Calculations on Pd3Sc2La (space group P4/mmm) with r2SCAN yield an intraband plasma frequency of 4.88 eV, a r.m.s. Fermi speed of 4.66 ×10⁵ m/s, a product of resistivity and mean free path of 10.5 ×10⁻¹⁶ Ω m², a min. plasma freq. of 3.42 eV, a largest principal plasma frequency of 5.47 eV and a figure of merit ρλ along the optimal transport axis of 8.89 ×10⁻¹⁶ Ω m².
With r2SCAN, we obtain for Zn4Ni4La3 (space group Immm) an intraband plasma frequency of 3.55 eV, a r.m.s. Fermi speed of 3.97 ×10⁵ m/s, a product of resistivity and mean free path of 16.3 ×10⁻¹⁶ Ω m², a min. plasma freq. of 2.56 eV, a largest principal plasma frequency of 4.32 eV and a figure of merit ρλ along the optimal transport axis of 11.5 ×10⁻¹⁶ Ω m².
Calculations on Zr4Hf4Sc (space group I4/mmm) with r2SCAN yield an intraband plasma frequency of 3.90 eV, a r.m.s. Fermi speed of 3.07 ×10⁵ m/s, a product of resistivity and mean free path of 10.9 ×10⁻¹⁶ Ω m², a min. plasma freq. of 3.77 eV, a largest principal plasma frequency of 4.16 eV and a figure of merit ρλ along the optimal transport axis of 9.36 ×10⁻¹⁶ Ω m².
Calculations on ZrTi2Cu (space group P4/mmm) with r2SCAN yield an intraband plasma frequency of 2.86 eV, a r.m.s. Fermi speed of 2.59 ×10⁵ m/s, a product of resistivity and mean free path of 16.9 ×10⁻¹⁶ Ω m², a min. plasma freq. of 2.04 eV, a largest principal plasma frequency of 3.19 eV and a figure of merit ρλ along the optimal transport axis of 13.7 ×10⁻¹⁶ Ω m².
Calculations on Ga5PtRu4 (space group P4/mmm) with r2SCAN yield an intraband plasma frequency of 5.66 eV, a r.m.s. Fermi speed of 5.06 ×10⁵ m/s, a product of resistivity and mean free path of 9.61 ×10⁻¹⁶ Ω m², a min. plasma freq. of 4.31 eV, a largest principal plasma frequency of 6.22 eV and a figure of merit ρλ along the optimal transport axis of 7.72 ×10⁻¹⁶ Ω m².
With r2SCAN, we obtain for Pt9Pd2Ir (space group P4/mmm) an intraband plasma frequency of 5.79 eV, a r.m.s. Fermi speed of 3.35 ×10⁵ m/s, a product of resistivity and mean free path of 5.84 ×10⁻¹⁶ Ω m², a min. plasma freq. of 5.34 eV, a largest principal plasma frequency of 6.00 eV and a figure of merit ρλ along the optimal transport axis of 5.26 ×10⁻¹⁶ Ω m².
With r2SCAN, we obtain for Ru2La5Sb (space group I4/mcm) an intraband plasma frequency of 2.22 eV, a r.m.s. Fermi speed of 2.53 ×10⁵ m/s, a product of resistivity and mean free path of 27.7 ×10⁻¹⁶ Ω m², a min. plasma freq. of 2.12 eV, a largest principal plasma frequency of 2.27 eV and a figure of merit ρλ along the optimal transport axis of 26.8 ×10⁻¹⁶ Ω m².
With r2SCAN, we obtain for Sc3Ag4Al2 (space group C2/m) an intraband plasma frequency of 3.92 eV, a r.m.s. Fermi speed of 4.47 ×10⁵ m/s, a product of resistivity and mean free path of 15.3 ×10⁻¹⁶ Ω m², a min. plasma freq. of 3.18 eV, a largest principal plasma frequency of 4.72 eV and a figure of merit ρλ along the optimal transport axis of 11.1 ×10⁻¹⁶ Ω m².